Simulation summary

Crystal  Symmetry  Case  Theory  Remark  Result
Si  -  Ge-Au pair (Ge_Si–Au_Si), charge +1, spin 1, about Cs symmetry, nucleus: Si with 4 Si at 2.35 to 2.36 Å, 5.87 Å from the atom with the most spin  DD-PBE0 on HSE06 geometries  the ground state is unsure; the isotropic part lacks core polarization  isotropic ²⁹Si hyperfine coupling a -6.47 MHz; axial ²⁹Si hyperfine coupling b (A∥ = a + 2b) -1.88 MHz
a-In–Ga–Zn–O with cation ratio In:Ga:Zn = 1:1:2  -  O atom (bonded to 1 In and 3 Zn; 3.29 Å from the defect) at an O vacancy holding one H (charge +1; as H on metal; the missing O was bonded to 2 In and 2 Zn; nearest metals Zn at 1.7 Å, In at 2.2 Å, In at 2.5 Å, Zn at 2.7 Å and Ga at 3.2 Å)  r²SCAN  such values missed their lab check; a learned potential made the glass  quadrupole coupling C_Q of ¹⁷O 2.85 MHz; field-gradient asymmetry η 0.46
Y-doped zinc-blende AlN (16.7% of cations replaced)  -  zero pressure, one Al₄₀Y₈N₄₈ SQS  r²SCAN+rVV10  not checked against measurements  energy relative to the wurtzite phase 42.9 meV per formula unit
α-cristobalite SiO₂(101) surface with 4.9 Cl atoms per nm²  -  surface Si atom (bonded to 3 O, and to O of the adsorbate; 2.4 Å below the adsorbate-free surface's top heavy atom) beside reacted O3 (turned into ClO3 (with Cl from the slab, on Si)), coverage = 0.61/nm2  HSE06 ΔSCF on r²SCAN+rVV10 geometries  its lab check passed, but had no case like this; other products may be lower  core-level Si 2p3/2 binding energy (from the vacuum level of the adsorbate-free surface, calibrated to one measured line) 109.03 eV; core-level Si 2p3/2 binding-energy shift (relative to the substrate's own line) -0.04 eV
a-In–Ga–Zn–O with cation ratio In:Ga:Zn = 2:3:1  -  O atom (bonded to 1 In and 2 Ga; 2.72 Å from the defect) at an O vacancy (charge 0; the missing O was bonded to 1 In, 1 Ga and 1 Zn; nearest metals In at 1.8 Å, Ga at 2.0 Å, Zn at 2.2 Å, In at 3.3 Å and In at 3.5 Å)  HSE06 on r²SCAN geometries  such values missed their lab check; a learned potential made the glass; includes a lasting rearrangement of the glass  quadrupole coupling C_Q of ¹⁷O 5.50 MHz
InGaZnO4  P2/m  Al on Zn's site next to a vacancy of Ga, with its cations ordered, net spin 1 μB at charge -1 and 0 μB at charge -2  DD-r²SCAN + one-dimensional multiphonon theory with HSE06 coupling  one charge is never the lowest (negative U); the same atoms are lower as another defect; such values missed their lab check badly, and real capture can be far faster  direct multiphonon capture cross-section at 300 K (electron capture at charge -1) 5.7e-18 cm²
amorphous In-Zn mixed oxide with a molar In-to-Zn ratio of 1:5  -  Zn atom (bonded to 4 O; 3.67 Å from the defect) at an O vacancy holding one H (charge +1; as H on metal; the missing O was bonded to 1 In and 3 Zn; nearest metals In at 2.0 Å, Zn at 2.1 Å, Zn at 2.3 Å, Zn at 3.1 Å and Zn at 3.2 Å)  LAK on r²SCAN geometries  such values missed their lab check; a learned potential made the glass  quadrupole coupling C_Q of ⁶⁷Zn 15.9 MHz
wurtzite GaN  P63mc  F on N's site next to Mn on Ga's site, net spin 4 μB at charge 0 and 5 μB at charge -1  HISS  one charge is never the lowest (negative U); may be a broken-symmetry spin state; it has rearranged away from the named sites; such values missed their lab check  vertical photoionization energy (electron release from charge -1) 2.10 eV; vertical emission energy if radiative (hole capture at charge -1) 1.96 eV